Computed values

Task: estimate the transition-state theory on r2SCAN+rVV10 result for the reaction AlCl3 → AlCl2* + Cl* (dissociative adsorption) on bare wurtzite ZnO(10-10) (1.34 nm² cell) (remark: this method missed its lab check on barriers).
Answer: log10 of the rate constant (s⁻¹) for reaction from the adsorbed state at 100 °C 9.4, log10 of the rate constant (s⁻¹) for reaction from the adsorbed state at 200 °C 10.2, log10 of the rate constant (s⁻¹) for reaction from the adsorbed state at 300 °C 10.7 and log10 of the rate constant (s⁻¹) for reaction from the adsorbed state at 400 °C 11.0

Task: estimate the transition-state theory on r2SCAN+rVV10 result for the reaction O-H* + AlCl3 → O-AlCl2* + HCl (first ligand exchange) on hydroxylated m-HfO₂(-111) surface with 2.3 nm⁻² terminal OH, 2.3 nm⁻² bridging OH and 2.3 nm⁻² H₂O (1.31 nm² cell) (remark: this method missed its lab check on barriers; other bonds change too; the products lie above the transition state).
Answer: log10 of the rate constant (s⁻¹) for reaction from the adsorbed state at 100 °C 4.9, log10 of the rate constant (s⁻¹) for reaction from the adsorbed state at 200 °C 6.6, log10 of the rate constant (s⁻¹) for reaction from the adsorbed state at 300 °C 7.7 and log10 of the rate constant (s⁻¹) for reaction from the adsorbed state at 400 °C 8.4

Task: estimate the transition-state theory on rev-vdW-DF2//r2SCAN+rVV10 result for the reaction O-H* + O-Zr(OH)3* → (O)2Zr(OH)2* + H2O (condensation; following O-H* + ZrCl4 → O-ZrCl3* + HCl and then O-ZrCl3* + H2O → O-ZrCl2(OH)* + HCl and then O-ZrCl2(OH)* + H2O → O-ZrCl(OH)2* + HCl and then O-ZrCl(OH)2* + H2O → O-Zr(OH)3* + HCl; the grafted Zr is bonded to one O and one OH of the surface) on amorphous SiO₂ surface with 4.1 OH groups per square nanometer (1.45 nm² cell) (remark: not checked against measurements; may be largely strain; one patch of a glass that a learned potential made; the products lie above the transition state).
Answer: log10 of the barrier-crossing rate constant (k in s⁻¹) at 100 °C 7.9, log10 of the barrier-crossing rate constant (k in s⁻¹) at 200 °C 8.9, log10 of the barrier-crossing rate constant (k in s⁻¹) at 300 °C 9.5 and log10 of the barrier-crossing rate constant (k in s⁻¹) at 400 °C 9.9

Q: What does transition-state theory on r2SCAN+rVV10 give for the reaction N-Zr(C5H5)(NMe2)2* + NH3 + NH3 → N-Zr(C5H5)(NH2)(NMe2)* + HNMe2 + NH3 (co-reactant's ligand exchange; following N-H* + ZrCp(NMe2)3 → N-Zr(C5H5)(NMe2)2* + HNMe2; the grafted Zr is bonded to one NH of the surface) on β-Si₃N₄(0001) surface with 6.0 NH₂/nm² and 6.0 NH/nm² (1.50 nm² cell) (remark: this method missed its lab check on barriers; the products lie above the transition state)?
A: The log10 of the rate constant (s⁻¹) for reaction from the adsorbed state at 100 °C is 3.4, the log10 of the rate constant (s⁻¹) for reaction from the adsorbed state at 200 °C is 5.1, the log10 of the rate constant (s⁻¹) for reaction from the adsorbed state at 300 °C is 6.2 and the log10 of the rate constant (s⁻¹) for reaction from the adsorbed state at 400 °C is 7.0.

Task: estimate the transition-state theory on rev-vdW-DF2//r2SCAN+rVV10 result for the reaction H* + H* → H2(g) (recombinative desorption) at two top atoms that face each other across a trough (In-H and N-H) on otherwise clean InN(10-10) surface (1.61 nm² cell) (remark: r2SCAN+rVV10 missed its lab check on barriers).
Answer: log10(k/s⁻¹) at 400 °C 2.9, log10(k/s⁻¹) at 550 °C 4.7 and log10(k/s⁻¹) at 700 °C 6.0

Q: What does transition-state theory on HSE06-D3(BJ)//r2SCAN+rVV10 give for the etch step (*N)(*O)2Si(NH2) + HF(g) + H2O(g) → (*N)(*O)2SiF + H2O(g) + NH3(g) (HF replacing NH2, with H2O as the proton's relay) on NH₂/OH/NH-terminated a-Si₂N₂O (1.7, 3.4 and 3.4 groups/nm², respectively) (at the Si that starts bonded to O at 1.63, O at 1.64, N at 1.71 and N at 1.72 Å, whose 1.71 Å bond breaks, 1.18 nm² cell) (remark: r2SCAN+rVV10 missed its lab check on barriers; its edge-sharing tetrahedra may be unusually reactive; one patch of a glass that a learned potential made; one site of one small amorphous model; the surface is metastable, as it has a lower form)?
A: The log10 of the rate constant in s⁻¹ for reaction from the adsorbed state at 25 °C is -2.0, the log10 of the rate constant in s⁻¹ for reaction from the adsorbed state at 250 °C is 3.8 and the log10 of the rate constant in s⁻¹ for reaction from the adsorbed state at 600 °C is 6.8.

Task: estimate the transition-state theory on rev-vdW-DF2//r2SCAN+rVV10 result for the reaction Et* → CH2=CH2* + H* (ligand's decomposition on a metal; following C2H6 → Et* + H) on clean Ta(110) (1.23 nm² cell).
Answer: log10(k/s⁻¹) at 100 °C 10.6, log10(k/s⁻¹) at 200 °C 11.1, log10(k/s⁻¹) at 300 °C 11.5 and log10(k/s⁻¹) at 400 °C 11.8

Task: estimate the transition-state theory on RPBE//r2SCAN+rVV10 result for the etch step (*Ge)2GeF2 + HF(g) + HF(g) → (*Ge)GeF3 + *GeH + HF(g) (HF breaking the Ge-Ge back bond, with a second HF as the proton's relay; once the site has reacted with 1 HF) on Ge(111) with a monolayer of H (one on each outermost Ge atom) (1.25 nm² cell) (remark: r2SCAN+rVV10 missed its lab check on barriers; a lower path may exist).
Answer: log10 of the rate constant in s⁻¹ for reaction from the adsorbed state at 25 °C -29.4, log10 of the rate constant in s⁻¹ for reaction from the adsorbed state at 250 °C -11.9 and log10 of the rate constant in s⁻¹ for reaction from the adsorbed state at 600 °C -2.6

Task: estimate the transition-state theory on HSE06-D3(BJ)//r2SCAN+rVV10 result for the reaction SiH(NMe2)3 → SiH(NMe2)2* + NMe2* (dissociative adsorption) on bare p(2×2)-reconstructed Si(100) with tilted dimers (1.18 nm² cell) (remark: r2SCAN+rVV10 missed its lab check on barriers).
Answer: log10 of the rate constant (s⁻¹) for reaction from the adsorbed state at 100 °C 5.5, log10 of the rate constant (s⁻¹) for reaction from the adsorbed state at 200 °C 7.1, log10 of the rate constant (s⁻¹) for reaction from the adsorbed state at 300 °C 8.1 and log10 of the rate constant (s⁻¹) for reaction from the adsorbed state at 400 °C 8.9

Task: estimate the transition-state theory on r2SCAN+rVV10 result for the ligand transfer O* + COCl2 → O-COCl* + Cl*, which hands Cl to a top Al atom (originally bonded to 3 O) on a-Al₂O₃ surface, no adsorbates (1.11 nm² cell) (remark: not checked against measurements; a higher saddle may lie on the way; one patch of a glass that a learned potential made; the ligand ends on another atom; the saddle covers only a later part of the step).
Answer: log10 of the rate constant (s⁻¹) from the adsorbed state at 150 °C 6.6, log10 of the rate constant (s⁻¹) from the adsorbed state at 250 °C 7.8 and log10 of the rate constant (s⁻¹) from the adsorbed state at 350 °C 8.6

Q: What does transition-state theory on r2SCAN+rVV10 give for the reaction C(CH3)3* → H* + CH2C(CH3)2(g) (β-hydride elimination; the group's β H atom goes to a surface As atom that is bonded to its site) at two bonded surface atoms (Ga-C(CH3)3 and bare As) on otherwise clean GaAs(111)A-2×2 (1.66 nm² cell) (remark: not checked against measurements)?
A: The log10(k/s⁻¹) at 400 °C is -0.3, the log10(k/s⁻¹) at 550 °C is 2.1 and the log10(k/s⁻¹) at 700 °C is 3.9.

Q: What does transition-state theory on RPBE//r2SCAN+rVV10 give for the reaction O-Y(C5H5)2* + H2O → O-Y(C5H5)(OH)* + CpH (co-reactant's ligand exchange; following O-H* + YCp3 → O-Y(C5H5)2* + CpH; the grafted Y is bonded to one O and one OH of the surface) on hydroxylated bixbyite Y₂O₃(111), OH_br density = 3.1 nm⁻² (br = bridging) (1.94 nm² cell) (remark: r2SCAN+rVV10 missed its lab check on barriers; the barrier may be largely the molecule's release from another site)?
A: The log10 of the rate constant in s⁻¹ from the adsorbed state at 400 °C is 7.4.

Task: estimate the transition-state theory on ωB97M-V//r2SCAN+rVV10 result for the reaction Zn(C2H5)2(g) → ZnC2H5* + C2H5* (dissociative adsorption; ZnC2H5 goes to the Sb atom and C2H5 to the Ga atom) at two bonded surface atoms (bare Ga and bare Sb) on clean GaSb(110) surface (1.58 nm² cell) (remark: r2SCAN+rVV10 missed its lab check on barriers).
Answer: log10 of the rate constant in s⁻¹ from the adsorbed state at 400 °C 11.0, log10 of the rate constant in s⁻¹ from the adsorbed state at 550 °C 11.2 and log10 of the rate constant in s⁻¹ from the adsorbed state at 700 °C 11.3

Q: What does transition-state theory on r2SCAN+rVV10 give for the reaction O-H* + O-SnMe3* → (O)2SnMe2* + CH4 (later ligand exchange; following O-H* + SnMe4 → O-SnMe3* + CH4; the grafted Sn is bonded to one O of the surface) on rutile SnO₂(110), hydroxylated with 4.7 terminal OH/nm² and 4.7 bridging OH/nm² (1.29 nm² cell) (remark: this method missed its lab check on barriers; sensitive to the slab's thickness)?
A: The log10(k/s⁻¹) at 100 °C is -1.3, the log10(k/s⁻¹) at 200 °C is 1.5, the log10(k/s⁻¹) at 300 °C is 3.4 and the log10(k/s⁻¹) at 400 °C is 4.8.

Q: What does transition-state theory on rev-vdW-DF2//r2SCAN+rVV10 give for the etch step *GaF2 + *O + HF(g) + H2O(g) → *GaF2-F + *O-H + H2O(g) (HF splitting its H-F bond over GaF2 and O, with H2O as the proton's relay) on beta-Ga₂O₃(010) bearing 2.9 terminal F/nm² and 8.7 bridging F/nm² after fluorination (at a site with one Ga that starts bonded to F at 1.75, F at 1.99, O at 1.87, O at 1.87 and O at 2.05 Å, 1.37 nm² cell) (remark: not checked against measurements; a barrierless path may exist; a higher saddle may lie on the way; the products lie above the transition state; the surface is metastable, as it has a lower form)?
A: The log10 of the rate constant in s⁻¹ for reaction from the adsorbed state at 25 °C is -7.5, the log10 of the rate constant in s⁻¹ for reaction from the adsorbed state at 250 °C is 1.3 and the log10 of the rate constant in s⁻¹ for reaction from the adsorbed state at 600 °C is 6.0.

Q: What does transition-state theory on r2SCAN+rVV10 give for the ligand transfer F* + Hhfac → hfac* + HF, which hands hfac to a top Al atom (originally bonded to 5 F) on α-AlF3(11-20) (1.39 nm² cell) (remark: this method missed its lab check on barriers)?
A: The log10 of the rate constant (s⁻¹) from the adsorbed state at 150 °C is -2.0, the log10 of the rate constant (s⁻¹) from the adsorbed state at 250 °C is 1.0 and the log10 of the rate constant (s⁻¹) from the adsorbed state at 350 °C is 3.1.